Calculated properties

At the r2SCAN ΔSCF level, an O atom (neighbours Ga at 1.82 Å (which has 4 O), Ga at 1.84 Å (4 O), Zn at 1.97 Å (3 O); 2.66 Å from the defect) at an O vacancy (charge 0; the missing O was bonded to 2 Ga and 2 Zn; nearest metals Ga at 1.2 Å, Zn at 1.8 Å, Zn at 1.9 Å, Ga at 2.6 Å and Ga at 2.9 Å) in InGaZnO$_4$ (amorphous, low density, 5.53 g/cm³) (remark: not checked against measurements; a learned potential made the glass) shows a core-level O 1s binding-energy shift (relative to its element's mean in the defect-free film) of 0.78 eV.